Computed values

ZnPb2O2Br2 in C2/m by r²SCAN+rVV10 => effective mass of electrons 0.41 mₑ
Sr2LaTaSe6 in R-3 by r²SCAN+D3(BJ)-ATM (remark: doubtful) => effective mass of electrons 0.46 mₑ
SnCdNa2Te4 in I-4 by GAM => effective mass of electrons 0.21 mₑ
SnCs2BrI3 in Immm by LDA => effective mass of electrons 0.11 mₑ
Rb2TaNbO6 in Imm2 by SOGGA => effective mass of electrons 0.53 mₑ
SnHf2S4Se2 in Cm by r²SCAN+D3(BJ) => effective mass of electrons 0.56 mₑ
SnBe2GeP4 in I-4 by r2SCAN => effective mass of electrons 0.35 mₑ
half-Heusler TiIrAs in F-43m by HSE12s => effective mass of electrons 0.32 mₑ
Ag2N2C2SO in Pm by TASK => effective mass of electrons 0.71 mₑ
Ga4InAs4Sb in Cm by HSE12 => effective mass of electrons 0.05 mₑ
PtSiS3 in C2/m by r²SCAN+rVV10 => effective mass of electrons 0.56 mₑ
scandium aluminate in R3c by LDA => effective mass of electrons 2.69 mₑ
RbNaSeO4 in I-4 by PBEsol => effective mass of electrons 0.65 mₑ
ScSb3Ga4O12 in P2 by PBEsol => effective mass of electrons 0.61 mₑ
HgHfS2 in P3m1 by r2SCAN => effective mass of electrons 0.48 mₑ
NaK2Br3 in Immm by PBEsol => effective mass of electrons 0.35 mₑ
AlVO4 in F-43m by SCAN => effective mass of electrons 3.44 mₑ
K4FrBr5 in Immm by r2SCAN => effective mass of electrons 0.38 mₑ
NiScLiSi in F-43m by BLYP (remark: doubtful) => effective mass of electrons 0.92 mₑ
ZnCdMgO3 in P63mc by PBEsol => effective mass of electrons 0.15 mₑ
GaInAs2O8 in P-1 by optB86b-vdW => effective mass of electrons 0.23 mₑ
Al4GaN2P3 in I-4m2 by vdW-DF2 (remark: doubtful: the gap is so narrow that the bands may be inverted) => effective mass of electrons 0.14 mₑ
HgAl4As4Se in R3m by PBEsol => effective mass of electrons 0.09 mₑ
NaAlS2 in I-4m2 by PBEsol => effective mass of electrons 0.26 mₑ
Cd2SrO3 in Immm by TASK => effective mass of electrons 0.29 mₑ
LaSrNaBr6 in P3 by PBEsol (remark: doubtful) => effective mass of electrons 6.15 mₑ
CdBeSSe in R3m by PBEsol => effective mass of electrons 0.15 mₑ
In3GaAlAs2Sb3 in Cm by r2SCAN (remark: doubtful: the gap is so narrow that the bands may be inverted) => effective mass of electrons 0.03 mₑ
In2KCsCl6 in R3 by PBEsol => effective mass of electrons 0.43 mₑ
ZnNaCsS2 in C2/c by HSE06 => effective mass of electrons 0.27 mₑ
ScK2SbS4 in P2/m by HLE17 (remark: doubtful) => effective mass of electrons 1.43 mₑ
Bi4Rh4TiHf3 in P-43m by AM05 => effective mass of electrons 0.33 mₑ